Calculated properties

S7SeSn3Ti [R3m] by PET-MAD-S 1.6 (machine-learned potential) (remark: without LO-TO splitting) -> top zone-centre optical mode 340 cm^-1
CS14 [R-3m], pressure: 4.5 GPa by PET-OMat-S+D3(BJ) (machine-learned potential) (remark: without LO-TO splitting) -> top zone-centre optical mode 1517 cm^-1
Ca2IrInO6 [C2/m] by MACE-MPA-0 (machine-learned potential) (remark: without LO-TO splitting) -> top zone-centre optical mode 648 cm^-1
CoCu5Ni2 [I4/mmm] by SevenNet-l3i5 (machine-learned potential) (remark: without LO-TO splitting) -> top zone-centre optical mode 274 cm^-1
GaLiNiRh [F-43m] by LDA (remark: without LO-TO splitting) -> top zone-centre optical mode 474 cm^-1
Mn2Ni3Ge [P63/mmc] by PBEsol (remark: without LO-TO splitting) -> top zone-centre optical mode 417 cm^-1
CrTiV2 [Fm-3m] by HSE06 (remark: without LO-TO splitting) -> top zone-centre optical mode 255 cm^-1
C15 Ni2Sc, pressure: 5 GPa by r2SCAN (remark: without LO-TO splitting) -> top zone-centre optical mode 351 cm^-1